Simulation summary

- van der Waals stack of 4 WSe2 layers ordered AbA, BcB, CaC, AbA from the bottom up, site letters run upward, cations lowercase and anions uppercase, doped between two symmetric gate electrodes, Fermi statistics at 300 K, nuclei fixed: rev-vdW-DF2 (remark: not checked against measurements) fraction of carriers in layer 1 from the bottom at an electron density of 0.3×10¹³ cm⁻² 0.29, fraction of carriers in layer 2 from the bottom at an electron density of 0.3×10¹³ cm⁻² 0.40, fraction of carriers in layer 3 from the bottom at an electron density of 0.3×10¹³ cm⁻² 0.24, fraction of carriers in layer 4 from the bottom at an electron density of 0.3×10¹³ cm⁻² 0.07, fraction of carriers in layer 1 from the bottom at an electron density of 1×10¹³ cm⁻² 0.29, fraction of carriers in layer 2 from the bottom at an electron density of 1×10¹³ cm⁻² 0.37
- 4-layer stack of H-MoTe2 in AbA BcB CaC AbA stacking, site letters run upward, cations lowercase and anions uppercase, doped between two symmetric gate electrodes, Fermi statistics at 300 K, nuclei fixed: LDA (remark: not checked against measurements) fraction of carriers in layer 1 from the bottom at an electron density of 0.3×10¹³ cm⁻² 0.34, fraction of carriers in layer 2 from the bottom at an electron density of 0.3×10¹³ cm⁻² 0.40, fraction of carriers in layer 3 from the bottom at an electron density of 0.3×10¹³ cm⁻² 0.20, fraction of carriers in layer 4 from the bottom at an electron density of 0.3×10¹³ cm⁻² 0.05, fraction of carriers in layer 1 from the bottom at an electron density of 1×10¹³ cm⁻² 0.34, fraction of carriers in layer 2 from the bottom at an electron density of 1×10¹³ cm⁻² 0.39
- a 4-layer stack of MoSe2 in AbA BcB CaC AbA stacking, sites lettered from the bottom, anions in capitals, doped by two symmetric gates, carriers at 300 K, atoms held fixed: r²SCAN+rVV10 (remark: not checked against measurements) fraction of carriers in layer 1 from the bottom at an electron density of 0.3×10¹³ cm⁻² 0.31, fraction of carriers in layer 2 from the bottom at an electron density of 0.3×10¹³ cm⁻² 0.39, fraction of carriers in layer 3 from the bottom at an electron density of 0.3×10¹³ cm⁻² 0.23, fraction of carriers in layer 4 from the bottom at an electron density of 0.3×10¹³ cm⁻² 0.06, fraction of carriers in layer 1 from the bottom at an electron density of 1×10¹³ cm⁻² 0.32, fraction of carriers in layer 2 from the bottom at an electron density of 1×10¹³ cm⁻² 0.35
- van der Waals stack of two oppositely oriented HfS2 monolayers in the AbC AcB arrangement, site letters run upward, cations lowercase and anions uppercase, doped between two symmetric gate electrodes, Fermi statistics at 300 K, nuclei fixed: r²SCAN+rVV10 (remark: not checked against measurements) fraction of carriers in layer 1 from the bottom at an electron density of 0.3×10¹³ cm⁻² 0.34, fraction of carriers in layer 2 from the bottom at an electron density of 0.3×10¹³ cm⁻² 0.66, fraction of carriers in layer 1 from the bottom at an electron density of 1×10¹³ cm⁻² 0.42, fraction of carriers in layer 2 from the bottom at an electron density of 1×10¹³ cm⁻² 0.58, fraction of carriers in layer 1 from the bottom at an electron density of 3×10¹³ cm⁻² 0.47, fraction of carriers in layer 2 from the bottom at an electron density of 3×10¹³ cm⁻² 0.53
- AP-stacked WSe2/MoSe2 vdW heterobilayer (bottom → top, AbA CbC), stacking written from the bottom layer up, anion sites capitalized, lattice mismatch fully accommodated by strain, field-effect doping with two symmetric gates, 300 K electronic temperature, no relaxation upon doping: rev-vdW-DF2 with spin-orbit coupling (remark: not checked against measurements) fraction of carriers in layer 1 from the bottom at an electron density of 0.3×10¹³ cm⁻² 0.31, fraction of carriers in layer 2 from the bottom at an electron density of 0.3×10¹³ cm⁻² 0.69, fraction of carriers in layer 1 from the bottom at an electron density of 1×10¹³ cm⁻² 0.32, fraction of carriers in layer 2 from the bottom at an electron density of 1×10¹³ cm⁻² 0.68, fraction of carriers in layer 1 from the bottom at an electron density of 3×10¹³ cm⁻² 0.36, fraction of carriers in layer 2 from the bottom at an electron density of 3×10¹³ cm⁻² 0.64
- van der Waals stack of two oppositely oriented SnS2 monolayers in the AbC AcB arrangement, site letters run upward, cations lowercase and anions uppercase, doped between two symmetric gate electrodes, Fermi statistics at 300 K, nuclei fixed: r²SCAN+rVV10 (remark: not checked against measurements) fraction of carriers in layer 1 from the bottom at an electron density of 0.3×10¹³ cm⁻² 0.41, fraction of carriers in layer 2 from the bottom at an electron density of 0.3×10¹³ cm⁻² 0.59, fraction of carriers in layer 1 from the bottom at an electron density of 1×10¹³ cm⁻² 0.43, fraction of carriers in layer 2 from the bottom at an electron density of 1×10¹³ cm⁻² 0.57, fraction of carriers in layer 1 from the bottom at an electron density of 3×10¹³ cm⁻² 0.46, fraction of carriers in layer 2 from the bottom at an electron density of 3×10¹³ cm⁻² 0.54
- a parallel bilayer of WSi2N4 in AbBcBbA BcCaCcB stacking, sites lettered from the bottom, anions in capitals, doped by two symmetric gates, carriers at 300 K, atoms held fixed: rev-vdW-DF2 (remark: not checked against measurements) fraction of carriers in layer 1 from the bottom at an electron density of 0.3×10¹³ cm⁻² 0.05, fraction of carriers in layer 2 from the bottom at an electron density of 0.3×10¹³ cm⁻² 0.95, fraction of carriers in layer 1 from the bottom at an electron density of 1×10¹³ cm⁻² 0.26, fraction of carriers in layer 2 from the bottom at an electron density of 1×10¹³ cm⁻² 0.74, fraction of carriers in layer 1 from the bottom at an electron density of 3×10¹³ cm⁻² 0.40, fraction of carriers in layer 2 from the bottom at an electron density of 3×10¹³ cm⁻² 0.60